Q: What does r²SCAN ΔSCF on r²SCAN+rVV10 geometries give for a surface Co atom (bonded to 9 Co, and to Ga of the adsorbate; level with the adsorbate-free surface's top heavy atom; one of 2 alike) beside intact adsorbed GaMe3 on bare Co(0001) (coverage 1.19 per nm²) (remark: its lab check passed, but had no case like this; its calibration, in a metal, may not carry over; at best metastable, as a reacted form is lower; about the mean of a spin-split line)?
A: The core-level Co 2p3/2 binding energy (from the Fermi level, calibrated to one measured line) is 778.32 eV.